DFT results

Crystal	Case	Theory	Remark	ΔE_ads, reactive, from the gas phase (exothermic < 0) [eV]
O3 on non-crystalline SiO2 with 2.1 O–SiMe3 and 2.1 OH per nm²	coverage 0.69 per nm², reacted: CH3O3 (with CH3 from the surface, on Si)	rev-vdW-DF2//r²SCAN+rVV10	not checked against measurements; one small patch, and a learned potential made the glass; the surface is metastable, as it has a lower form; other products may be lower	-2.75